Simulation summary

## orthorhombic B2CGeHg (Pmn2_1)
rev-vdW-DF2 results
formation enthalpy: 0.6 eV/atom

## rhombohedral ordered Ge2.5Si0.5N4 (R-3m)
SevenNet-l3i5+D3(BJ) (machine-learned potential) results
formation enthalpy: -0.3 eV/atom